[DFT (PBEsol)] Pb4S2SeTe [Cmmm], +2% uniaxial strain along [010]: average volume per atom = 29 A^3/atom
[DFT (PBE)] Nb₃AsP₂ [Cm, no. 8] (remark: doubtful: it includes the strain energy of another functional's geometry): formation energy per atom = -0.9 eV per atom